Calculated properties

When substitutional In on the C site (InC) in beta-silicon carbide (charge +1, 2 unpaired electrons) is calculated with r2SCAN meta-GGA (remark: rough, as its electronic state depends on the k-points), the In off-site displacement Δr is 0.06 Å.